zinc-blende InP (space group F-43m), (100) surface, ending in half a plane of In over P
functional: r²SCAN+rVV10
In surface-atom displacement along the outward normal, referenced to the slab center: -1.11 Å

silver phosphide AgP₁₅ (space group No. 2), (001) slab, P termination above 2 P, 2 P, P and P
functional: r²SCAN+rVV10
P surface-atom displacement along the outward normal, referenced to the slab center: 0.03 Å

Sr-Zn compound SrZn₂ (space group No. 74), (011) slab, Sr termination above Zn
functional: r2SCAN
Sr surface-atom displacement along the outward normal, referenced to the slab center: 0.11 Å

lanthanum iron aluminum sulfide La₃FeAlS₇ (space group No. 173), (112̄0) slab, La termination above La
functional: r2SCAN
La surface-atom displacement along the outward normal, referenced to the slab center: -0.39 Å

calcium niobium nitride Ca₂NbN₃ (space group No. 15), (201̄) slab, N termination above Ca₂NbN
functional: r2SCAN
N surface-atom displacement along the outward normal, referenced to the slab center: -0.10 Å

grossite CaAl₄O₇(100) surface, half a layer of CaO termination above AlO₂
functional: r2SCAN
Ca surface-atom displacement along the outward normal, referenced to the slab center: -0.64 Å
O surface-atom displacement along the outward normal, referenced to the slab center: -0.30 Å

alpha-quartz GeO₂(011̄1) surface (space group No. 152), O termination above GeO
functional: r2SCAN
O surface-atom displacement along the outward normal, referenced to the slab center: -0.11 Å

W₃Te₂Se₄(0001) surface (space group No. 187), Se termination above W, Se and Te
functional: r²SCAN+rVV10
Se surface-atom displacement along the outward normal, referenced to the slab center: 0.00 Å

strontium cadmium arsenide Sr₂CdAs₂ (space group No. 36), (010) slab, Sr termination above As and Cd
functional: r²SCAN+rVV10
Sr surface-atom displacement along the outward normal, referenced to the slab center: -0.29 Å

strontium phosphide SrP₁₅ (space group No. 2), (11̄0) slab, half a layer of Sr termination above P
functional: r²SCAN+rVV10
Sr surface-atom displacement along the outward normal, referenced to the slab center: -0.48 Å

strontium silver germanide SrAg₂Ge₂ (space group No. 139), (112) slab, Ge termination above SrAg₂
functional: r2SCAN
Ge surface-atom displacement along the outward normal, referenced to the slab center: 0.16 Å

YPdPt2 (space group P4/mmm), (001) surface, ending in half a plane of Pt over YPd
functional: r2SCAN
Pt surface-atom displacement along the outward normal, referenced to the slab center: -0.24 Å

Tm-Pd-Ga compound TmPdGa₂ (space group No. 63), (010) slab, Tm termination above 2 Ga
functional: r2SCAN
Tm surface-atom displacement along the outward normal, referenced to the slab center: -0.16 Å

rhombohedral CrBr₃(0001) surface, 3 Br termination above 2 Cr
functional: r²SCAN+U+rVV10
Br surface-atom displacement along the outward normal, referenced to the slab center: 0.02 Å

calcium tin fluoride CaSn₂F₆ (space group No. 2), (011) slab, SnF termination above F, F and CaF
functional: r²SCAN+rVV10
Sn surface-atom displacement along the outward normal, referenced to the slab center: 0.08 Å
F surface-atom displacement along the outward normal, referenced to the slab center: -0.09 Å

W2Ga5 (space group P4/mbm), (100) surface, ending in half a plane of Ga over Ga and W
functional: r2SCAN
Ga surface-atom displacement along the outward normal, referenced to the slab center: 0.06 Å